Calculated properties

With HSE06 on r2SCAN+rVV10 geometries, we obtain for a substrate-free ZrO2 film 6 cation layers thick, cut parallel to the (001) plane of the tetragonal P42/nmc crystal (indexing cell 3.6 Å × 3.6 Å × 5.2 Å, HCl uptake of 2 per 26 Å² per side) (remark: not checked against measurements) a surface energy (mean of both faces, relative to the crystal and free HCl at 0 K) of -0.09 J/m², an energy relative to the bulk monoclinic (P21/c) phase and free HCl at 0 K of 71.7 meV per cation, an energy of the crystal that it was cut from relative to the bulk monoclinic (P21/c) phase of 95.3 meV per cation and an energy change from the bare film (per HCl taken up, negative if favorable) of -1.098 eV.
Calculations on a substrate-free HfO2 film 8 cation layers thick, cut parallel to the (112) plane of the tetragonal P42/nmc crystal (indexing cell 3.6 Å × 3.6 Å × 5.2 Å, HF uptake of 3 per 36 Å² per side) with r2SCAN+rVV10 (remark: not checked against measurements; it may have no barrier to the lower form; only metastable) yield a surface energy (mean of both faces, relative to the crystal and free HF at 0 K) of -0.94 J/m², an energy relative to the bulk monoclinic (P21/c) phase and free HF at 0 K of -139.6 meV per cation, an energy change from the bare film (per HF taken up, negative if favorable) of -2.292 eV and an energy above the lowest structure found for this film of 88 meV per cation.
Calculations on a free-standing Hf0.5Zr0.5O2 slab (parent phase: polar orthorhombic Pca21, orientation: (011), cation layers: 4) (P ∥ c, alternating Hf/Zr planes, 3 H2O(ads) per face and 1 H⁺ moved (P+ face → P− face) per 37 Å²) with HSE06 on r2SCAN+rVV10 geometries (remark: not checked against measurements) yield a surface energy (mean of both faces, relative to the crystal and free H2O at 0 K) of -0.05 J/m², an energy relative to the bulk monoclinic (P21/c) phase and free H2O at 0 K of 38.9 meV per cation, an energy of the crystal that it was cut from relative to the bulk monoclinic (P21/c) phase of 66.5 meV per cation and an energy change from the bare film (per cell, taking up H2O, negative if favorable) of -7.908 eV.